| Formula | Space group | Case | Method | Work function [eV] |
|---|---|---|---|---|
| ZrNbSi2 (zirconium niobium silicide) | R-3m, No. 166 | (11-20) facet, 5.6 Å thick film | PBE | 4.2 |
| WMoSi4 (tungsten molybdenum silicide) | Cmmm, No. 65 | (100) facet, 6.8 Å thick film | PBEsol | 4.3 |